- zinc-blende SnGe, under biaxial strain of -1.6% in the (001) plane: r²SCAN+D3(BJ) density of states N(E) averaged over approximately E_F ± 0.2 eV 0.009 states/eV per atom, E_strain 4.686 meV atom⁻¹, mean in-plane stress (negative in compression) -1.663 GPa
- tetragonal NbSiAs [P4/nmm, #129], external pressure of 2 GPa: PBE density of states N(E) averaged over approximately E_F ± 0.2 eV 0.205 states/eV per atom